Calculated properties

## SnGeBi4Te8, two-dimensional crystal
HSE06 results
calculated smallest direct gap: 1.258 eV